crystal & symmetry & case & functional & result \\
\hline
tantalum silicide TaSi$_{2}$ & #180 & $\mathrm{Pt_{Si}}$ & r²SCAN & q$_{Bader}$(Pt) -1.39 e; μ(Pt) 0.0 Bohr magnetons; defect relaxation volume 5.9 Å³; shortest Pt-Si interatomic distance 2.51 Å; shortest Pt-Ta interatomic distance 2.70 Å \\
platinum silicide Pt$_{2}$Si & #139 & - & r²SCAN & Bader charge of Pt (on the site beside 4 Si and 6 Pt) -0.80 e; Bader charge of Si (on the site beside 8 Pt) 1.59 e \\